Q: What does r²SCAN with HSE06 band edges give for an antimony-on-lanthanum antisite defect in Ba2LaSbO6 (R-3)?
A: The photoluminescence linewidth at room temperature for recombination of a conduction-band electron with the defect in charge state +1 is 0.63 eV.

Q: What does DD-RSH-CAM give for a titanium-on-lead antisite defect in PbTiO3 (PTO) (C2/c)?
A: The (+1/+2) charge transition level above the VBM is 2.95 eV, the (+1/+2) charge transition level below the CBM is 1.79 eV, the (0/+1) charge transition level above the VBM is 3.44 eV, the (0/+1) charge transition level below the CBM is 1.31 eV, the (-1/0) charge transition level above the VBM is 3.57 eV and the (-1/0) charge transition level below the CBM is 1.18 eV.

Task: estimate the r2SCAN result for a substitutionally disordered alloy of Nb1.5Cr0.5AlC (P6_3/mmc).
Answer: heat of mixing 47.0 meV atom⁻¹, enthalpic interaction parameter 0.501 eV per shared site, density 6.08 g/cm³ and departure of the cell volume from Vegard's law (positive if larger) 2.0 %

Task: estimate the r2SCAN result for the (010) surface of Sr3CaCu4O8 (Pmmm) (ending in Sr3CaO4 over Cu4O4, from the bulk band edges).
Answer: CBM depth below vacuum 2.7 eV